{"compound": "organosilicate glass (SiCOH) with one methyl group to each Si (modelled as Si22C22O33H66)", "system": "one Kr atom, at one cell's lowest site, centred 2.41 Å from the nearest atom of the undisturbed glass, closest contact Kr to H 2.82 Å", "method": "r²SCAN+rVV10", "remark": "not checked against measurements; the glass is a bond-switching model", "insertion energy (from the gas phase, negative when bound) [eV]": -0.18, "E_sol(with ZPE) − E_sol(without ZPE) [eV]": 0.01}